Task: estimate the r2SCAN+rVV10 result for grumiplucite (Bi2HgS4) (at 300 K).
Answer: median speed (heat carriers along the best direction) 1.2 km/s and median lifetime (heat carriers along the best direction) 13 ps

Q: What does r2SCAN give for tetragonal Ca2 Ge7 O16 (P-4b2)?
A: The strongest Raman line is 438 cm-1, the strongest Raman line percent of area is 23, the strongest Raman line efficiency is 74 ×10⁻⁹ per cm per sr, the total Raman efficiency is 320 ×10⁻⁹ per cm per sr and the mean electronic permittivity is 3.30.